Computed values

1. MgZnSe2 [Pmn21], self-trapped hole: r2SCAN+rVV10 (remark: no self-trapped carrier was found) self-trapping energy E<sub>ST</sub> 0.00 eV
2. Ag<sub>2</sub>BeSiS<sub>4</sub> [I-4, no. 82], self-localized electron: r²SCAN (remark: no self-trapped carrier was found) self-trapping energy E<sub>ST</sub> 0.00 eV
3. alpha-BaZn2As2 [Pnma], self-trapped hole: r²SCAN (remark: no self-trapped carrier was found) self-trapping energy E<sub>ST</sub> 0.00 eV
4. BaY2Te4 [Pnma], self-trapped electron: r2SCAN+rVV10 (remark: no self-trapped carrier was found) self-trapping energy E<sub>ST</sub> 0.00 eV